Relaxed structures from a DFT study of SiH3 adsorbed on Si-terminated tetragonal MoSi2(112) precovered with 16.9 F per nm²

They can include metastable forms and reference structures, such as a clean host or a free molecule. Learned potentials proposed many of the starting structures, and made any amorphous part.

A slab (F21H3Mo24Si61), relaxed in rev-vdW-DF2 with the first 48 atoms held:
109
Lattice="12.8556 0 0 -3.222 9.6417 0 0 0 25" pbc="T T F"
Si 3.178 3.18 6
Si 9.606 3.18 6
Si -0.039 6.394 6
Si 6.389 6.394 6
Si 3.172 9.608 6
Si 9.6 9.608 6
Si 5.609 2.397 6.673
Si 12.036 2.397 6.673
Si 2.392 5.611 6.673
Si 8.82 5.611 6.673
Si -0.825 8.825 6.673
Si 5.603 8.825 6.673
Mo 1.581 1.583 7.321
Mo 8.009 1.583 7.321
Mo 4.793 4.797 7.321
Mo 11.22 4.797 7.321
Mo 1.576 8.011 7.321
Mo 8.004 8.011 7.321
Si 3.982 0.769 7.968
Si 10.41 0.769 7.968
Si 0.765 3.983 7.968
Si 7.193 3.983 7.968
Si 3.977 7.197 7.968
Si 10.404 7.197 7.968
Si 3.196 3.199 8.641
Si 9.624 3.199 8.641
Si -0.02 6.413 8.641
Si 6.407 6.413 8.641
Si 3.191 9.627 8.641
Si 9.619 9.627 8.641
Mo 5.597 2.385 9.289
Mo 12.024 2.385 9.289
Mo 2.38 5.599 9.289
Mo 8.808 5.599 9.289
Mo -0.836 8.813 9.289
Mo 5.591 8.813 9.289
Si 1.57 1.571 9.937
Si 7.997 1.571 9.937
Si 4.781 4.785 9.937
Si 11.209 4.785 9.937
Si 1.564 7.999 9.937
Si 7.992 7.999 9.937
Si 4 0.787 10.609
Si 10.428 0.787 10.609
Si 0.784 4.001 10.609
Si 7.212 4.001 10.609
Si 3.995 7.215 10.609
Si 10.423 7.215 10.609
Mo 3.183 3.171 11.224
Mo 9.603 3.182 11.212
Mo -0.055 6.384 11.23
Mo 6.38 6.398 11.226
Mo 9.606 9.602 11.212
Mo 3.164 9.617 11.256
Si 12.047 2.31 11.967
Si 5.579 2.369 12.046
Si 2.328 5.543 12.019
Si 8.741 5.621 11.983
Si -0.901 8.753 12.05
Si 5.577 8.796 12.006
Si 1.611 1.593 12.432
Si 4.787 4.811 12.43
Si 1.545 8.008 12.42
Si 8.045 1.629 12.505
Si 11.18 4.775 12.483
Si 8.037 8.048 12.474
Mo 10.451 0.792 13.11
Mo 0.758 3.957 13.221
Mo 7.233 4.067 13.233
Mo 3.997 7.258 13.191
Mo 4.008 0.819 13.254
Mo 10.406 7.165 13.251
Si 9.579 3.138 13.726
Si 2.665 9.055 14.208
Si 5.878 5.9 14.251
Si 9.135 9.234 14.315
Si 2.522 2.521 14.464
Si -0.647 5.614 14.465
Si 11.787 2.601 14.607
F 0.717 0.61 14.835
F 9.365 0.143 15.012
Si 2.025 4.942 15.045
F 2.885 6.35 14.977
Si 5.33 8.342 14.999
Si 5.389 1.783 15.109
F 6.134 3.255 15.102
F 9.375 6.205 15.1
F 6.798 7.399 15.05
Si -1.139 8.15 15.098
F -0.138 9.468 15.059
F 6.913 1.021 15.224
F 3.505 3.998 15.18
F 0.284 7.101 15.269
Si 8.371 4.922 15.427
F 5.279 5.591 15.728
F 2.269 8.701 15.747
F 8.645 8.833 15.811
F -1.206 5.269 15.946
F 2.215 2.123 15.999
F 9.227 3.827 16.271
F 4.907 8.283 16.526
F 4.896 1.726 16.616
F 1.605 4.966 16.579
F -1.582 8.167 16.62
F 7.59 5.524 16.682
Si 11.687 2.208 16.979
H 10.424 1.456 17.215
H 0.016 1.382 17.326
H -1.157 3.495 17.718

A slab (F21H3Mo24Si61), relaxed in rev-vdW-DF2 with the first 48 atoms held:
109
Lattice="12.8556 0 0 -3.222 9.6417 0 0 0 25" pbc="T T F"
Si 3.178 3.18 6
Si 9.606 3.18 6
Si -0.039 6.394 6
Si 6.389 6.394 6
Si 3.172 9.608 6
Si 9.6 9.608 6
Si 5.609 2.397 6.673
Si 12.036 2.397 6.673
Si 2.392 5.611 6.673
Si 8.82 5.611 6.673
Si -0.825 8.825 6.673
Si 5.603 8.825 6.673
Mo 1.581 1.583 7.321
Mo 8.009 1.583 7.321
Mo 4.793 4.797 7.321
Mo 11.22 4.797 7.321
Mo 1.576 8.011 7.321
Mo 8.004 8.011 7.321
Si 3.982 0.769 7.968
Si 10.41 0.769 7.968
Si 0.765 3.983 7.968
Si 7.193 3.983 7.968
Si 3.977 7.197 7.968
Si 10.404 7.197 7.968
Si 3.196 3.199 8.641
Si 9.624 3.199 8.641
Si -0.02 6.413 8.641
Si 6.407 6.413 8.641
Si 3.191 9.627 8.641
Si 9.619 9.627 8.641
Mo 5.597 2.385 9.289
Mo 12.024 2.385 9.289
Mo 2.38 5.599 9.289
Mo 8.808 5.599 9.289
Mo -0.836 8.813 9.289
Mo 5.591 8.813 9.289
Si 1.57 1.571 9.937
Si 7.997 1.571 9.937
Si 4.781 4.785 9.937
Si 11.209 4.785 9.937
Si 1.564 7.999 9.937
Si 7.992 7.999 9.937
Si 4 0.787 10.609
Si 10.428 0.787 10.609
Si 0.784 4.001 10.609
Si 7.212 4.001 10.609
Si 3.995 7.215 10.609
Si 10.423 7.215 10.609
Mo 3.178 3.183 11.226
Mo 9.6 3.172 11.222
Mo -0.049 6.383 11.239
Mo 6.372 6.395 11.216
Mo 3.172 9.621 11.236
Mo 9.608 9.598 11.207
Si 12.041 2.313 11.977
Si 5.577 2.378 11.955
Si 2.328 5.568 12.019
Si 8.73 5.628 11.989
Si -0.878 8.759 12.049
Si 5.563 8.775 12.011
Si 1.607 1.584 12.444
Si 4.776 4.832 12.432
Si 8.057 1.616 12.503
Si 11.188 4.765 12.506
Si 1.591 8.04 12.457
Si 8.037 8.05 12.471
Mo 10.441 0.767 13.14
Mo 4.047 0.83 13.177
Mo 0.787 3.985 13.225
Mo 7.178 4.007 13.223
Mo 10.402 7.189 13.25
Mo 3.982 7.256 13.22
Si 9.591 3.215 13.718
Si 2.738 2.601 14.318
Si 2.748 9.243 14.274
Si 5.836 5.738 14.368
Si -0.623 5.755 14.388
Si 9.127 9.184 14.361
Si 5.829 2.311 14.577
F 0.689 0.582 14.892
F 9.366 0.038 15.004
F 7.024 0.968 15.023
F -0.172 2.991 14.984
Si 2.062 5.002 15.048
F 2.856 6.443 15.029
Si 5.329 8.235 15.032
F -0.101 9.529 15.021
Si 11.241 2.128 15.065
F 3.558 4.108 15.133
F 9.333 6.025 15.069
F 6.792 7.31 15.051
Si -1.139 8.245 15.072
F 0.297 7.157 15.238
Si 8.268 4.773 15.443
F 2.321 2.191 15.83
F -1.136 5.237 15.838
F 8.634 8.732 15.844
F 2.28 8.851 15.775
F 5.251 5.561 15.866
F 5.442 2.547 16.123
F 9.056 3.674 16.354
F 1.619 4.937 16.57
F -1.542 8.238 16.605
F 4.926 8.226 16.566
F 7.568 5.491 16.691
Si 11.098 1.848 17.413
H 9.835 1.131 17.724
H 12.301 1.042 17.76
H 11.165 3.201 18.021

A slab (F21H3Mo24Si61), relaxed in rev-vdW-DF2 with the first 48 atoms held:
109
Lattice="12.8556 0 0 -3.222 9.6417 0 0 0 25" pbc="T T F"
Si 3.178 3.18 6
Si 9.606 3.18 6
Si -0.039 6.394 6
Si 6.389 6.394 6
Si 3.172 9.608 6
Si 9.6 9.608 6
Si 5.609 2.397 6.673
Si 12.036 2.397 6.673
Si 2.392 5.611 6.673
Si 8.82 5.611 6.673
Si -0.825 8.825 6.673
Si 5.603 8.825 6.673
Mo 1.581 1.583 7.321
Mo 8.009 1.583 7.321
Mo 4.793 4.797 7.321
Mo 11.22 4.797 7.321
Mo 1.576 8.011 7.321
Mo 8.004 8.011 7.321
Si 3.982 0.769 7.968
Si 10.41 0.769 7.968
Si 0.765 3.983 7.968
Si 7.193 3.983 7.968
Si 3.977 7.197 7.968
Si 10.404 7.197 7.968
Si 3.196 3.199 8.641
Si 9.624 3.199 8.641
Si -0.02 6.413 8.641
Si 6.407 6.413 8.641
Si 3.191 9.627 8.641
Si 9.619 9.627 8.641
Mo 5.597 2.385 9.289
Mo 12.024 2.385 9.289
Mo 2.38 5.599 9.289
Mo 8.808 5.599 9.289
Mo -0.836 8.813 9.289
Mo 5.591 8.813 9.289
Si 1.57 1.571 9.937
Si 7.997 1.571 9.937
Si 4.781 4.785 9.937
Si 11.209 4.785 9.937
Si 1.564 7.999 9.937
Si 7.992 7.999 9.937
Si 4 0.787 10.609
Si 10.428 0.787 10.609
Si 0.784 4.001 10.609
Si 7.212 4.001 10.609
Si 3.995 7.215 10.609
Si 10.423 7.215 10.609
Mo 3.176 3.178 11.201
Mo 9.606 3.171 11.222
Mo -0.046 6.398 11.22
Mo 6.369 6.383 11.236
Mo 3.174 9.604 11.236
Mo 9.604 9.612 11.247
Si 5.631 2.323 11.893
Si 2.31 5.615 11.974
Si 8.758 5.557 12.02
Si -0.861 8.799 12
Si 5.538 8.756 12.044
Si 11.995 2.36 12.06
Si 11.224 4.807 12.431
Si 8.005 8.017 12.442
Si 1.615 1.633 12.494
Si 8.056 1.599 12.476
Si 4.74 4.768 12.489
Si 1.58 8.028 12.452
Mo 4.032 0.813 13.126
Mo 10.439 0.772 13.222
Mo 7.178 3.965 13.218
Mo 0.818 4.053 13.229
Mo -2.41 7.238 13.204
Mo 3.965 7.187 13.263
Si 3.158 3.155 13.707
Si -0.557 5.838 14.304
Si 9.168 9.107 14.251
Si 2.583 9.197 14.308
Si 9.047 2.683 14.416
Si 5.442 2.619 14.486
Si 5.705 5.713 14.459
F 10.249 3.764 14.912
F 2.951 0.111 15.009
F 9.46 6.232 14.979
Si -1.08 8.302 15.012
F 6.385 9.315 15.041
F 7.297 0.385 15.127
F 0.474 0.822 15.062
F -0.12 3.113 15.078
Si 8.153 5.225 15.075
F 2.935 6.2 15.107
F 0.374 7.343 15.09
Si 4.957 8.496 15.071
Si 11.682 1.809 15.159
F 7.091 6.666 15.292
Si 1.975 4.88 15.422
F -1.108 5.498 15.787
F 8.706 8.634 15.751
F 2.146 8.824 15.829
F 8.729 2.172 15.931
F 5.179 5.242 15.917
F 5.428 2.378 16.074
F 2.863 3.76 16.199
F -1.504 8.258 16.541
F 8.216 4.835 16.613
F 4.901 8.095 16.605
F 1.214 5.428 16.714
Si 11.308 1.682 17.495
H 10.334 0.602 17.79
H 10.824 3.023 17.919
H -0.205 1.382 18.071

A slab (F21Mo24Si60), relaxed in rev-vdW-DF2 with the first 48 atoms held:
105
Lattice="12.8556 0 0 -3.222 9.6417 0 0 0 25" pbc="T T F"
Si 3.178 3.18 6
Si 9.606 3.18 6
Si -0.039 6.394 6
Si 6.389 6.394 6
Si 3.172 9.608 6
Si 9.6 9.608 6
Si 5.609 2.397 6.673
Si 12.036 2.397 6.673
Si 2.392 5.611 6.673
Si 8.82 5.611 6.673
Si -0.825 8.825 6.673
Si 5.603 8.825 6.673
Mo 1.581 1.583 7.321
Mo 8.009 1.583 7.321
Mo 4.793 4.797 7.321
Mo 11.22 4.797 7.321
Mo 1.576 8.011 7.321
Mo 8.004 8.011 7.321
Si 3.982 0.769 7.968
Si 10.41 0.769 7.968
Si 0.765 3.983 7.968
Si 7.193 3.983 7.968
Si 3.977 7.197 7.968
Si 10.404 7.197 7.968
Si 3.196 3.199 8.641
Si 9.624 3.199 8.641
Si -0.02 6.413 8.641
Si 6.407 6.413 8.641
Si 3.191 9.627 8.641
Si 9.619 9.627 8.641
Mo 5.597 2.385 9.289
Mo 12.024 2.385 9.289
Mo 2.38 5.599 9.289
Mo 8.808 5.599 9.289
Mo -0.836 8.813 9.289
Mo 5.591 8.813 9.289
Si 1.57 1.571 9.937
Si 7.997 1.571 9.937
Si 4.781 4.785 9.937
Si 11.209 4.785 9.937
Si 1.564 7.999 9.937
Si 7.992 7.999 9.937
Si 4 0.787 10.609
Si 10.428 0.787 10.609
Si 0.784 4.001 10.609
Si 7.212 4.001 10.609
Si 3.995 7.215 10.609
Si 10.423 7.215 10.609
Mo 3.178 3.172 11.231
Mo 9.601 3.172 11.202
Mo -0.054 6.377 11.24
Mo 6.381 6.403 11.233
Mo 9.606 9.602 11.224
Mo 3.164 9.614 11.262
Si 12.062 2.31 11.843
Si 5.574 2.369 12.041
Si 2.338 5.552 11.993
Si 8.735 5.624 11.98
Si 5.575 8.796 11.986
Si -0.9 8.746 12.05
Si 1.617 1.577 12.44
Si 4.784 4.811 12.434
Si 1.541 8.001 12.427
Si 8.033 1.621 12.5
Si 11.151 4.785 12.498
Si 8.042 8.055 12.487
Mo 10.446 0.808 13.14
Mo 0.777 3.964 13.243
Mo 7.227 4.07 13.231
Mo 4.002 7.257 13.194
Mo 4.01 0.816 13.254
Mo 10.402 7.166 13.269
Si 9.519 3.165 13.707
Si 11.787 2.65 14.244
Si 2.666 9.051 14.203
Si 5.881 5.899 14.258
Si 9.131 9.222 14.356
Si 2.55 2.522 14.45
Si -0.637 5.628 14.483
F 0.668 0.629 14.895
F 9.358 0.133 15.01
F 2.903 6.357 14.988
Si 5.324 8.329 15.009
Si 5.39 1.774 15.11
F 6.129 3.248 15.099
Si 2.059 4.946 15.075
F 9.374 6.192 15.125
F 6.799 7.388 15.062
Si -1.16 8.155 15.116
F -0.15 9.46 15.069
F 6.915 1.016 15.225
F 3.528 4.003 15.203
F 0.26 7.079 15.313
Si 8.388 4.892 15.431
F 5.297 5.589 15.741
F 2.264 8.698 15.742
F 8.607 8.835 15.838
F -1.183 5.16 15.936
F 2.207 2.137 15.981
F 9.286 3.776 16.208
F 4.903 8.277 16.535
F 4.891 1.715 16.614
F 1.63 4.977 16.603
F -1.603 8.163 16.637
F 7.611 5.44 16.709
